Calculated properties

AlSb in F-43m was studied in HSE06 hybrid DFT, where its calculated minimum direct energy gap equals 2.361 eV. Experimentally, it has a smallest direct gap of 2.3 eV (zincblende, 295 K, critical point E0, electroreflectance).